Calculated properties

According to r2SCAN+rVV10, rutile TiO2 with 2 Ti replaced by Al and 1 oxygen vacancy in a supercell of 16 formula units (lowest arrangement found, (100) film at +2% biaxial strain, space group P1) (remark: not checked against measurements; the rutile cell can't hold a distortion that may lower it) has a mean distance between aluminum and its coordinating neighbours of 1.916 Å, a min. Al bond length of 1.886 Å, an effective number of neighbours coordinating aluminum of 6, a largest deviation of Al from its ideal lattice site of 0.07 Å, a mean distance between titanium and its coordinating neighbours of 1.943 Å and a min. Ti bond length of 1.760 Å.